First-principles data

Compound & Space group & Case & experimental value & Theory & Remark & Result \\
\hline
rhombohedral CaPbTe$_2$ & #166 & - & - & DFT (PBEsol) & - & computed lowest direct bandgap 1.396 eV \\
rhombohedral ordered Rb$_2$S$_{0.5}$Se$_{0.5}$ & #166 & - & - & DFT (PBEsol) & - & C$_{33}$ 25.35 GPa; C$_{44}$ 8.40 GPa; ν$_H$ 0.304; polycrystalline longitudinal sound velocity 2.900 km/s; v$_t$ (polycrystal) 1.538 km/s; Debye temperature derived from elastic moduli 149.8 K \\
tetragonal ordered CuS$_{0.5}$Te$_{0.5}$ & #115 & - & - & r2SCAN meta-GGA & - & lowest Γ-point phonon frequency excluding acoustic modes (imaginary reported as negative) 75.97 cm-1 \\
tetragonal Ti$_4$CuZn & #123 & - & - & r2SCAN meta-GGA & - & basal-plane ρ$_e$-ph at room temperature 51.14 micro-ohm cm; c-axis ρ$_e$-ph at room temperature 74.37 micro-ohm cm; dimensionless electron–phonon coupling λ$_{el}$-ph 0.452; mean free path l$_e$ of conduction electrons at room temperature 3.231 nm \\
tetragonal BeZnGe$_2$As$_4$ & #82 & +1% uniaxial strain along [110] & - & SevenNet-l3i5+D3(BJ) (machine-learned potential) & - & lowest Γ-point phonon frequency excluding acoustic modes (imaginary reported as negative) 70.11 cm-1 \\
Ba4CaS5 & I4/mmm & - & - & DFT (PBEsol) & - & heat of formation -2.12 eV/atom \\
trigonal WTiSi$_3$C$_5$ & #156 & -0.8% uniaxial strain along [11-20] & - & HISS & - & volume per atom 11.2 A^3/atom \\
rhombohedral ordered Sn$_{3.5}$Si$_{1.5}$C$_2$ & #160 & - & - & DFT (PBEsol) & - & D(E) averaged from about 0.4 eV below to about 0.4 eV above E$_F$ 0.342 states/eV per atom \\
K2YRuO6 & Fm-3m & - & - & DFT (PBEsol) & - & volume per atom 13.7 A^3/atom \\
cotunnite HfO$_2$ & - & +1.2% biaxial strain in the (001) plane & unstrained HfO2 (phase not stated): smallest direct gap = 5.9 eV & GW (G0W0 from r2SCAN) & - & computed lowest direct bandgap 4.917 eV \\
cubic KNaLiAlH$_6$ & #216 & - & - & DFT (PBEsol) & doubtful: the cell and its end members may not have kept one structure & energy of mixing ΔE$_{mix}$ (reference states: K$_2$LiAlH$_6$ and Na$_2$LiAlH$_6$, both in space group Fm$\bar{3}$m) 5.300 meV per atom \\
monoclinic Li$_2$MgSnSe$_4$ & #10 & - & - & PET-OMAD-S+D3(BJ) (machine-learned potential) & - & G$_{Hill}$ 35.12 GPa; Young's modulus E in the Hill approximation 85.05 GPa; ν$_H$ 0.211; polycrystalline longitudinal sound velocity 4.336 km/s; v$_t$ (polycrystal) 2.625 km/s; Debye temperature derived from elastic moduli 322.3 K \\